r2SCAN+rVV10 run on Ag2Al2TeS3 (space group C2) finished: net spin moment = 0.0 Bohr magnetons per atom
r2SCAN meta-GGA run on CsZn4As3 (space group P4/mmm) finished: net spin moment = 0.0 Bohr magnetons per atom
r2SCAN+rVV10 run on Nb2Se (space group C2/m) finished: net spin moment = 0.0 Bohr magnetons per atom
r2SCAN+rVV10 run on InAl3Sb4 (space group P-43m) finished: net spin moment = 0.0 Bohr magnetons per atom